Simulation summary

When the product complex of the gas-phase reaction Hf(N(CH3)2)3Cp + cyclo[NHSiH2NHSiH2] → Hf(cyclo[NSiH2NHSiH2])(N(CH3)2)2Cp + HN(CH3)2 (singlet; second reactant: a molecular model of a silazane ring of two Si; surface modeled: silicon nitride) is calculated with ωB97X-D3(BJ) (remark: a structure keeps a stray imaginary mode), the entropy at 298 K and 1 bar relative to the separated reactants is -227.6 J/(mol K).